Calculated properties

optB88-vdW//r2SCAN+rVV10 run on amorphous SiO2 with 4.1 OH per 100 Å² of surface, reaction [C2H3O2]* + HfCp(NMe2)3 → NMe2* + [C2H3O2]Hf(C5H5)(NMe2)2 (HfCp(NMe2)3 = (cyclopentadienyl)tris(dimethylamido)hafnium) at a full inhibitor layer of acetic acid (bound by AcOH + OH* → C2H3O2* + H2O; 3.4 per nm²), cell footprint 1.45 nm² (remark: not checked against measurements; an unconfirmed saddle; one patch of a glass that a learned potential made; the slab has a lower form) finished: transition-state level, with the zero of energy at the separated reactants = -0.15 eV, E_TS − E_IS, with the adsorbed state as initial state (IS) = 0.87 eV
optB88-vdW//r2SCAN+rVV10 run on amorphous Al2O3 with 7.2 OH per 100 Å² of surface, reaction [C4H9O3P]H* + MoF6 → [C4H9O3P]MoF5* + HF at a full inhibitor layer of butylphosphonic acid (bound by BuPO3H2 + OH* → PC4H10O3* + H2O; 5.4 per nm²), cell footprint 1.11 nm² (remark: not checked against measurements; one patch of a glass that a learned potential made; the reference layer relaxed to a lower form; the slab has a lower form) finished: transition-state level, with the zero of energy at the separated reactants = 1.05 eV, E_TS − E_IS, with the adsorbed state as initial state (IS) = 1.54 eV, ΔE_r for forming the adsorbed products from the non-interacting reactants = 0.42 eV, overall energy change of reaction from isolated reactants to isolated products = 0.38 eV